Task: estimate the r2SCAN meta-GGA result for a neutral hafnium vacancy (VHf) in Hf₃GeO₈ (space group #121) (hafnium-rich environment, lattice site 4d at (x, y, z) = (0, 0.5, 0.25)).
Answer: defect formation energy 16.2 eV

Task: estimate the HSE06 hybrid DFT result for a germanium–oxygen divacancy (VGe–VO) in argutite (GeO₂) (remark: v_Ge–v_O can rearrange into a lower defect; v_Ge(0) can rearrange into a lower defect; the host may rearrange around v_Ge(0); v_Ge can rearrange into a lower defect).
Answer: binding energy Eb for neutral defects (positive means attraction) 5.11 eV

Q: What does r2SCAN+rVV10 give for a neutral magnesium vacancy (VMg) in ordered Mg₀.₅Cd₀.₅Te (space group #160) (under magnesium-rich conditions)?
A: The defect formation energy is 4.2 eV.

Task: estimate the r2SCAN+rVV10 with HSE06 band edges result for F on Se's site in ScPSe3S (space group P-1) (site 2i at 0.12 0.54 0.79).
Answer: unpaired electron number in the q = +1 state 0.00, unpaired electron number in the q = 0 state 1 and unpaired electron number in the q = -1 state 0.00

Q: What does r2SCAN with HSE06 band edges give for a sulfur-on-zinc antisite (SZn) in ZnSc₂S₄ thiospinel (growth conditions giving the lowest defect formation energy) (remark: further charges may be stable)?
A: The E_f(q = +2, EF = E_VBM) is 1.25 eV, the E_f(q = +1, EF = E_VBM) is 1.43 eV and the E_f(q = 0, EF = E_VBM) is 1.85 eV.

Task: estimate the HSE06 hybrid DFT result for interstitial vanadium diffusion in θ-Al₂O₃ (+3 charge state, unpaired electrons: 2).
Answer: energy barrier for migration along [0 1 0] 0.74 eV

Task: estimate the r2SCAN meta-GGA result for the Sr–Zn exchange defect in Sr₄Zn₃F₁₄ (space group #189) (charge: 0) (remark: Another defect let the crystal relax to a form that is 2 meV per atom lower, so the crystal is unstable at 0 K, and these numbers are for the undistorted form).
Answer: energy cost of swapping two nearby atoms 1.91 eV

Q: What does HSE06 hybrid DFT give for a phosphorus vacancy (VP) in HgGa₄P₄Se (space group #160) (Wyckoff site 3a, x = 0, y = 0, z = 0.05) (remark: further charges may be stable)?
A: The (+1/0) CTL above the VBM is 0.59 eV, the (+1/0) CTL below the CBM is 1.05 eV, the (0/-1) CTL above the VBM is 1.08 eV, the (0/-1) CTL below the CBM is 0.55 eV, the (-1/-2) CTL above the VBM is 1.60 eV and the (-1/-2) CTL below the CBM is 0.04 eV.

Task: estimate the r2SCAN meta-GGA result for a neutral calcium vacancy (VCa) in post-perovskite CaIrO₃ (under calcium-rich conditions).
Answer: defect formation energy 6.4 eV

Q: What does r2SCAN meta-GGA give for a (110)-oriented Zr₆Pd₇Al₁₆ surface (space group #225) (outermost layer Zr₂Pd₃Al₈, subsurface 2 Al and, on the other side, outermost layer 2 Al, subsurface 2 Zr)?
A: The average surface energy is 1.74 J/m2 and the mean tensile surface stress averaged over in-plane directions is 2.3 N/m.

Q: What does r2SCAN meta-GGA give for a (011̄2)-oriented MgB₉N surface (space group #166) (outermost layer Mg (out of MgN), subsurface N (out of MgN) and B)?
A: The Mg surface-atom displacement along the outward normal, referenced to the slab center is -0.42 angstrom.

Task: estimate the HSE06 hybrid DFT result for Y on Hf's site next to interstitial H in monoclinic HfO2 (space group P21/c).
Answer: (+1/0) CTL above the VBM 0.27 eV, (+1/0) CTL below the CBM 5.42 eV, (0/-2) CTL above the VBM 4.29 eV and (0/-2) CTL below the CBM 1.39 eV